First-principles data

At the r2SCAN level, the (10-17) surface of Ta2Mo2C3 (space group R-3m) shows a γ$_{surf}$ of 1.85 J/m2.
According to r2SCAN, the (110) surface of VFe$_2$Si (space group Fm$\bar{3}$m, cubic) has a γ$_{surf}$ of 2.39 J/m2.
At the r2SCAN level, the (111) surface of Rh2CoAl (space group Fm-3m) shows a γ$_{surf}$ of 2.51 J/m2.
At the r2SCAN level, the (10$\bar{1}$) surface of ZrHf$_4$N$_6$ (space group C2/m, monoclinic) shows a γ$_{surf}$ of 1.40 J/m2.